DFT results

With PBEsol on HSE06 bands with spin–orbit coupling, we obtain for GaBP2 (space group No. 160) (ε_[1-100] = +1.5%, uniaxial) (remark: doubtful) an average μh normal to the stress axis at 300 K of 875.3 cm²/Vs.
With PBEsol on HSE06 bands with spin–orbit coupling, we obtain for AlSiCN (space group No. 156) (ε_[11-20] = -2.4%, uniaxial) (remark: doubtful) an average μh normal to the stress axis at 300 K of 55.11 cm²/Vs.